Q: What does SevenNet-l3i5 (machine-learned potential) give for LuLi5F8 (I-4m2) (remark: without LO-TO splitting)?
A: The highest zone-center phonon is 533 cm-1.

Q: What does PBEsol give for tetragonal Cs$_2$KZrOH$_5$ (I4mm) (-0.5% [100] uniaxial strain)?
A: The energy relative to the unstrained cell is 0.048 meV/atom and the uniaxial stress, positive in tension is -0.155 GPa.

Task: estimate the HSE06 result for α-MgH2 (P42/mnm).
Answer: calculated band gap 4.86 eV

Task: estimate the LDA result for monoclinic Cd$_6$TeS$_5$ (Cm) (remark: doubtful: it includes the strain energy of another functional's geometry).
Answer: formation energy -0.46 eV/atom

Q: What does LDA give for tetragonal Sr$_2$HfS$_4$ (I4/mmm) (remark: without LO-TO splitting)?
A: The highest zone-center phonon is 419 cm-1.

Task: estimate the HSE06 result for Ge4S3Se3Te2 (P3m1) (on the lattice of Sn4S3Se3Te2).
Answer: density of states within about 0.4 eV of the Fermi level 0.379 states/eV per atom

Q: What does PET-OMat-S (machine-learned potential) give for monoclinic MgYNi$_2$Ga$_2$ (C2/m)?
A: The highest zone-centre vibration of the computed cell is 291.1 cm⁻¹.

Task: estimate the PBEsol result for tetragonal YZrZn$_2$ (P4/mmm).
Answer: elastic Debye temperature 294.0 K

Q: What does HSEsol+SOC give for orthorhombic CsKAuAs (Ama2) (cell parameters taken from RbKAuAs)?
A: The calculated band gap is 1.49 eV.

Task: estimate the optB88-vdW result for tetragonal SnMg$_3$O$_4$ (P$\bar{4}$m2).
Answer: lowest optical phonon at the zone centre (negative if imaginary) -48.99 cm⁻¹

Q: What does PBEsol+DMFT give for NbW2Si6 (C222)?
A: The largest lasting moment of a d shell in the paramagnet is 0.103 μB, the largest instantaneous moment of a d shell is 1.698 μB and the mass enhancement of the quasiparticles is 1.022.

Task: estimate the HSE12 result for rhombohedral ScGa$_2$Al$_2$N$_5$ (R3m) (+1% biaxial (0001) strain at constant perpendicular cell length) (remark: without LO-TO splitting).
Answer: highest zone-center phonon 815 cm-1